DFT results

non-crystalline ZrO2, reaction Zr-O + NH3 → Zr-NH2 + H-O of one molecule with one Zr-O bond, one bond chosen for a low-lying TS, d(Zr–O) = 2.03 Å, ∠Zr–O–Zr = 106° and 110° from this bond, 7 O on the attacked Zr, 3 Zr on the leaving O by r2SCAN+rVV10 (remark: this method missed its lab check on reaction energies; a learned potential made the glass; other bonds change too; the search is unsure in glasses with a metal; the attacked bond doesn't fully break) => energy of reaction from the separated gas molecule and glass, negative when energetically favored -0.08 eV
TaMoN [P4/nmm, No. 129] by PBEsol + Boltzmann transport (remark: the same calculation in r2SCAN missed its lab check; the phonons aren't converged; the lattice has imaginary phonons at 295 K in one or more functionals) => phonon-limited electrical resistivity along a at 673 K 20.7 μΩ·cm, phonon-limited electrical resistivity along c at 673 K 120 μΩ·cm, average electrical resistivity over crystal directions at 673 K, phonon scattering only 28.6 μΩ·cm
amorphous Ta2O5 with 4.7×10¹⁴ OH/cm², reaction O-[C3H9Si]* + Hf(NMe2)4 → O-Hf(NMe2)3* + [C3H9Si]NMe2 (Hf(NMe2)4 = tetrakis(dimethylamido)hafnium) at a full inhibitor layer of (dimethylamino)trimethylsilane (bound by SiMe3(NMe2) + H* → SiC3H9* + C2H7N; 3.9 per nm²), cell footprint 1.27 nm², gas pressure set to 10 Pa by transition-state theory on optB88-vdW//r2SCAN+rVV10 (remark: not checked against measurements; from a constrained structure, not a true saddle; one patch of a glass that a learned potential made; the final products' energy is unknown; the slab has a lower form; with estimated vibrations) => common logarithm of the net per-site reaction rate in s⁻¹ at 150 °C, competition from other reactions ignored -37.4, common logarithm of the net per-site reaction rate in s⁻¹ at 250 °C, competition from other reactions ignored -31.6, common logarithm of the net per-site reaction rate in s⁻¹ at 350 °C, competition from other reactions ignored -27.6
gas-phase electron-impact dissociative ionization MnO(OH)2 + e⁻ → O⁺ + Mn(OH)2 + 2e⁻ by B2GP-PLYP-D3(BJ)//ωB97X-D3(BJ) (remark: not checked against measurements; the double hybrid and the other functionals disagree; spin-contaminated) => thermodynamic energy threshold E_thr at 0 K 15.83 eV
cluster of 4 Ru atoms on the clean β-Mo2N(001) surface, lowest in energy among the flat-lying isomers by PBEsol => r_min(Ru-Ru) within the cluster 2.54 Å, shortest bond length to surface N 1.87 Å, Bader charge transfer from the cluster to the support (positive when the cluster loses electrons) -1.53 e, total Hirshfeld spin moment of the cluster 0.0 μB, adhesion energy from a single-point free-cluster reference at the supported geometry (positive if bound) 17.67 eV
gas-phase ligand exchange Rh(C2H4)2(acac) + Al(CH3)3 → Rh(C2H4)2(CH3) + Al(acac)(CH3)2, acac: acetylacetonate by ωB97X-D3(BJ) => length of the newly formed Rh–C bond in the first product 1.97 Å, Mayer bond order of the new Rh-C bond in the first product 1.10, Hirshfeld stockholder charge on the first product's rhodium atom 0.35 e, Al-O bond length in the second product (bond formed by the reaction) 1.85 Å, Mayer's bond order for the new aluminum-oxygen bond in the second-listed product 1.34, charge on the aluminum centre in the second product by Hirshfeld partitioning 0.50 e
intermediate in the aqueous cleavage of the Si-Si bond of Si(BH3⁻)(SiH3)(OH)-SiH3 (a cluster model of silicon with boron) by HF2⁻, 3 further explicit waters, etchant at 1 mol/L, direct path with no adduct; at this point: with the bond broken and a new group on the center by ωB97M-V/SMD//B3LYP-D4 (remark: continuum solvation is poor at so high a charge) => q_IAO(central Si) 1.22 e, charge of the departing Si atom in the intrinsic atomic orbital basis -0.26 e, Si–F Wiberg index for the newly created bond 0.57
fluorinated wz-ZnO(10-10), 11.9 F nm⁻², reaction Zn* + 2 F* + CO(g) → Zn vacancy + ZnF2(CO)(g) at a top Zn atom (originally bonded to 4 F and 1 O), 1.34 nm^2 surface supercell by rev-vdW-DF2//r2SCAN+rVV10 (remark: not checked against measurements; the surface is metastable, as it has a lower form) => overall ΔE per removed atom 2.03 eV
rhombohedral LaAlO3, vacancy-H pair (V_Al–H_i), lowest formation energy configuration for each q by DD-r2SCAN (remark: rough, as the host's stress is far from linear; not checked against measurements) => lowest of the three principal elastic dipole components, charge -2, Fermi level pinned to the VBM (positive = lattice dilation) 5.5 eV, intermediate principal value of the force dipole tensor (elastic dipole, positive for dilation of the crystal) in the -2 charge state, EF at the valence band top 10.8 eV, elastic dipole tensor, max. principal value (q = -2, EF at VBM, > 0 for expansion) 11.1 eV
bare W(110) surface, reaction [C7H5O]* + Hf(NMe2)4 → NMe2* + [C7H5O]Hf(NMe2)3* (Hf(NMe2)4 = tetrakis(dimethylamido)hafnium) at a full inhibitor layer of benzaldehyde (bound by benzaldehyde → C7H5O* + ½ H2; 2.0 per nm²), simulation cell cross-section 1.48 nm² by optB88-vdW//r2SCAN+rVV10 (remark: not checked against measurements; an unconfirmed saddle) => ETS relative to the separated reactants -0.04 eV, surface reaction barrier starting from the adsorbed state 0.91 eV
isolated neutral Co–Ru atom pair, lowest electronic state found, unrestricted calculation by scalar-relativistic CCSD(T) (remark: unlike r2SCAN's) => twice the total spin projection (2S_z) at 0.6 Å 1, twice the total spin projection (2S_z) at 1.5 Å 1
gas-phase reaction SeEtCl → SeCl + Et by PBE0-D3(BJ) => d_reactant(Se-C), leaving ligand 1.944 Å, overall Wiberg-Mayer bond order between the leaving ligand and the rest of the complex 0.99, relaxed bond force constant k_relaxed for the bond that dissociates 239 N/m, Σq_Bader over the atoms of the leaving ligand, reactant state -0.01 e, bond snapping energy (electronic, unrelaxed fragments) 302 kJ/mol
originally adsorbate-free bixbyite In2O3(111) following oxygen-to-fluorine exchange (3.4 O removed per nm², 2 F added per O removed), 1.78 nm^2 surface supercell by r2SCAN+rVV10 (remark: a rebuilt layer, which a real surface needn't reach; from a provisional projection) => pre-modification mean ICOHP of the back bonds to O that survive, at surface In that becomes bonded to 1 added F -3.49 eV, ⟨ICOHP⟩ of intact In–O backbonds, after modification, surface In with 1 added F -3.65 eV
non-crystalline HfOF2, 1.39 nm^2 surface supercell by r2SCAN+rVV10 (remark: one site of one small amorphous model) => E_HOMO of the slab (vs. vacuum level) -8.98 eV, conduction band edge position of the slab vs. vacuum -3.72 eV
EuGe2-type CaSi2 [P-3m1, No. 164], r²SCAN geometry by PBEsol + Boltzmann transport with a constant relaxation time (remark: the same calculation in r2SCAN missed its lab check on Hall coefficients for a constant mean free path; the mean Hall coefficient's sign depends on the scattering that is assumed) => ordinary RH (B ∥ a, B → 0, 295 K) -0.884 ×10⁻¹⁰ m³/C, RH (ordinary, B → 0, B ∥ c, T = 295 K, negative if electron-like) -7.59 ×10⁻¹⁰ m³/C, direction-averaged ordinary low-field Hall coefficient RH at 295 K (negative for electrons) -3.12 ×10⁻¹⁰ m³/C
gaseous GaMe2(NEt2), name: (diethylamido)dimethylgallium by B2GP-PLYP-D3(BJ)//ωB97X-D3(BJ) (remark: not checked against measurements) => adiabatic ionization energy 7.28 eV
an extra H atom in amorphous Ti35Si22N43, in one cell, at the most stable site, with nearby atoms Ti 1.84, Ti 1.84, Ti 1.93 Å away, without zero-point energy by PBEsol on rescaled r2SCAN geometries (remark: not checked against measurements; a learned potential made the glass) => incorporation energy per atom at the most stable site (H2 gas reference) -0.32 eV
Ru self-adatom on Ru(0001) in the presence of 0.25 ML S by transition-state theory on RPBE with r2SCAN+rVV10's prefactor (remark: not checked against measurements; functionals disagree on its spin; the added element's arrangement is assumed) => hopping rate per path in the easiest direction at 25 °C 220 s⁻¹, hopping rate per path in the easiest direction at 100 °C 24000 s⁻¹, hopping rate per path in the easiest direction at 250 °C 5e+06 s⁻¹, hopping rate per path in the easiest direction at 400 °C 9.6e+07 s⁻¹
amorphous In-Zn-O with In:Zn = 2:1, O atom (bonded to 2 In and 2 Zn; 2.79 Å from the defect) at an O vacancy holding two H (charge +2; as one H on metal and a hydroxyl; the missing O was bonded to 2 In and 2 Zn; nearest metals In at 2.0 Å, Zn at 2.1 Å, In at 2.7 Å, Zn at 3.3 Å and Zn at 3.4 Å) by HSE06 on r2SCAN geometries (remark: such values missed their lab check; a learned potential made the glass) => ¹⁷O quadrupole coupling constant (C_Q) -2.05 MHz
Si–O bond cleavage in Si(OSiH3)3-OH (a cluster model of SiO2) by HF2⁻ in aqueous solution, associative pathway, 3 additional explicit waters, etchant concentration 1 mol/L by r2SCAN-D4/SMD//B3LYP-D4 (remark: this method missed its lab check) => activation free energy at 25 °C (largest rise from the reactants or any earlier minimum) 43.7 kJ/mol, lg(k/s⁻¹) per bond from Eyring theory at 25 °C and c(etchant) = 1 mol/L 5.1
gaseous InEt2(hmds), hmds: bis(trimethylsilyl)amido by PBE0-D3(BJ) => total dipole moment 1.67 D, energy of the highest-lying occupied molecular orbital -6.20 eV, calculated E_LUMO − E_HOMO 5.56 eV, ZPE 936.5 kJ/mol, molar entropy under standard conditions of pressure, 298 K 705 J/(mol K), harmonic wavenumber of the strongest infrared band 1048 cm⁻¹
Ag(110) substrate with a pseudomorphic Al coating, 2 ML by r2SCAN+rVV10 => work function, φ 4.32 eV, d_min(first layer–Ag_sub) 2.84 Å, net atomic charge from Bader analysis, per first-layer atom 0.48 e, surface-layer spin moment per atom, magnitude, from Hirshfeld analysis 0.00 μB
clean Si(001)-(2×1) with a subsurface Sb atom under the reaction site, reaction AsH3(g) → AsH2* + H* (dissociative adsorption) at the two atoms of one dimer (bare Si and bare Si), periodic surface cell, 2.36 nm² by r2SCAN+rVV10 (remark: not checked against measurements) => energy of the product relative to the separated reactants -2.28 eV, energy of the product at the best site found, relative to the separated reactants -2.49 eV
aqueous oxidation of the Si-Si bond of Si(OSiH3)(SiH3)2-SiH3 (a cluster model of silicon under its native oxide) by HO2⁻, extra explicit H2O: 3, etchant: 1 mol/L, reaction type: multistep oxidation by ωB97M-V/C-PCM//B3LYP-D4 (remark: this method missed its lab check; the change with temperature is unreliable; rough, as its top isn't a saddle) => lg(k/s⁻¹) per bond from Eyring theory at 80 °C and c(etchant) = 1 mol/L 7.5
α-cristobalite SiO2(101) with 4.9 single silanols per nm², reaction O-InMe2* + NH2 → O-InMe(CH2)* + NH3 (hydrogen abstraction by a radical; following O-H* + InMe3 → O-InMe2* + CH4; the grafted In is bonded to one O and one OH of the surface), 1.63 nm² cell by transition-state theory on HSE06-D3(BJ)//r2SCAN+rVV10 (remark: not checked against measurements; depends by tenths of an eV on whether the radical is hydrogen-bonded; depends on whether the radical takes a hydrogen bond) => log10 of the first-order rate constant in s⁻¹ for barrier crossing from the adsorbed state at 300 °C 9.0
bare Cu(111) surface, reaction Ru(tmm)(CO)3 → Ru(tmm)(CO)2* + CO* (Ru(tmm)(CO)3 = tricarbonyl(trimethylenemethane)ruthenium) at a full inhibitor layer of hexafluoroacetylacetone (enol) (bound by Hhfac → C5HO2F6* + ½ H2; 2.7 per nm²), simulation cell cross-section 1.48 nm² by rev-vdW-DF2//r2SCAN+rVV10 (remark: not checked against measurements; a higher saddle may lie on the way; from a constrained structure, not a true saddle; the inhibitors move aside, over an unknown barrier) => ETS relative to the separated reactants 2.12 eV, surface reaction barrier starting from the adsorbed state 2.43 eV, transition-state destabilization by the inhibitor (positive if raised), inhibited minus uninhibited surface at their respective best sites 2.18 eV
the gas-phase dissociative electron attachment e⁻ + TiCl3I → TiCl3⁻ + I by PBE0-D3(BJ)//ωB97X-D3(BJ) (remark: not checked against measurements) => thermodynamic energy threshold E_thr at 0 K 0.34 eV
amorphous 4:2:3 indium-gallium-zinc oxide, O atom (bonded to 4 In; 3.23 Å from the defect) at an O vacancy (charge +2; the missing O was bonded to 2 In, 1 Ga and 1 Zn; nearest metals Zn at 1.8 Å, Ga at 2.5 Å, In at 2.6 Å, In at 2.7 Å and Zn at 3.5 Å) by HSE06 on r2SCAN geometries (remark: such values missed their lab check; a learned potential made the glass; the structure isn't a minimum in HSE06) => ¹⁷O quadrupole coupling constant (C_Q) 1.31 MHz
bare Mo(110) surface, tetrakis(dimethylamido)hafnium adsorbed on a full inhibitor layer of pyridine (bound by pyridine → C5H4N* + ½ H2; 4.6 per nm²), less one molecule per cell,, simulation cell cross-section 1.54 nm² by optB88-vdW//r2SCAN+rVV10 (remark: not checked against measurements) => molecular ΔE_ads (negative for binding) -0.80 eV
Si0.5Ge0.5(100)(2×1) surface with one hydrogen atom bonded to each end of every dimer, reacted Sn(NMe2)4 (split into C6H18N3Sn (on Ge) and C2H6N (on Si)), adsorption density 0.82 nm⁻² by r2SCAN on r2SCAN+rVV10 geometries (remark: one random arrangement of the alloy; other products may be lower) => ΔE_vac relative to the adsorbate-free surface -0.30 eV
isolated neutral Na–Sn atom pair, ΔE = E_pair − ΣE_atom, lowest electronic state identified by scalar-relativistic PBE0 (remark: not checked against measurements) => E_int at R = 1.2 Å 40.33 eV, E_int at R = 1.3 Å 26.84 eV, E_int at R = 1.4 Å 18.27 eV, E_int at R = 1.5 Å 12.65 eV, E_int at R = 1.6 Å 8.823 eV, E_int at R = 1.8 Å 4.140 eV
the reaction CH3C(C)CH* → CH3CC* + CH* on Si-terminated TaSi2(10-12) by harmonic transition-state theory on optB88-vdW//rev-vdW-DF2 (remark: the same calculation in rev-vdW-DF2 missed its lab check on barriers) => log10 kf(200 °C) in s⁻¹ -4.5, log10 kf(300 °C) in s⁻¹ -1.5, log10 kf(400 °C) in s⁻¹ 0.7, log10 of the reverse rate coefficient in s⁻¹ per surface site at 300 °C, for unit coverages of the reacting species 1.3